## Pt2CuAu in R-3m, No. 166
r2SCAN results
absorption of a small sphere in water (400 to 700 nm): 18 μm²/μm³
absorption of a small sphere in water (700 to 1350 nm): 3.8 μm²/μm³

## La6Bi2SbTe3 in C2/m
r2SCAN+rVV10 results
band centre from the Fermi level (filled shells, Te 5s): -12.14 eV
electrons per atom (filled shells, Te 5p): 4.4
band centre from the Fermi level (filled shells, Te 5p): -3.92 eV

## C38H12F10N4 in P-1
r2SCAN+rVV10 results
energy above hull: 354 meV/atom
cohesive energy: 5.67 eV/atom
density: 1.75 g/cm³

## KBS2O8 in P4/ncc, No. 130
r2SCAN results
hole mass (in the ab plane): 7.0 m_e
hole mass (along c): 32 m_e

## CaSc3Ni8 in R3m, No. 160
r2SCAN results
shear modulus: 55.6 GPa
Young's modulus: 147 GPa
Poisson ratio: 0.32
density: 6.49 g/cm³
hydrostatic bulk modulus: 140 GPa
universal anisotropy index: 0.37

## Na2LiTiCl6 in P1, No. 1
HSE06 results
calculated band gap: 2.76 eV

## CsInPu2Cl8 in P2/m, No. 10
r2SCAN+U results
field gradient Vzz (Cs): -6.31 ×10²¹ V/m²
field gradient's asymmetry (Cs): 0.46
quadrupole coupling size (Cs): 0.523 MHz
highest NQR line (Cs): 0.110 MHz
field gradient Vzz (In): 4.18 ×10²¹ V/m²
field gradient's asymmetry (In): 0.98

## InSn4Bi in C2/m, No. 12
r2SCAN results
mean Bader charge (In): 0.16 e
mean Bader charge (Sn): 0.00 e
mean Bader charge (Bi): -0.15 e

## Tl2BaNbCl8 in P2/m, No. 10
r2SCAN+rVV10 results
field gradient Vzz (Nb): 4.69 ×10²¹ V/m²
field gradient's asymmetry (Nb): 0.10
quadrupole coupling size (Nb): 36.3 MHz
highest NQR line (Nb): 6.04 MHz

## La12Ni2Ir5 in C2/m
r2SCAN results
field gradient Vzz (Ni): -7.55 ×10²¹ V/m²
field gradient's asymmetry (Ni): 0.73
quadrupole coupling size (Ni): 29.6 MHz
highest NQR line (Ni): 16.1 MHz

## Rb2MgHf2Se6 in C2/m, No. 12
r2SCAN+rVV10 results
quadrupole coupling size (Mg): 0.671 MHz
highest NQR line (Mg): 0.195 MHz
field gradient Vzz (Hf): -1.68 ×10²¹ V/m²
field gradient's asymmetry (Hf): 0.35
quadrupole coupling size (Hf): 137 MHz
highest NQR line (Hf): 29.0 MHz

## ScMn2Pd5 in I4/mmm, No. 139
r2SCAN results
elastic constant (C11): 207 GPa
elastic constant (C12): 106 GPa
elastic constant (C13): 129 GPa
elastic constant (C33): 202 GPa
elastic constant (C44): 89.4 GPa
elastic constant (C66): 79.9 GPa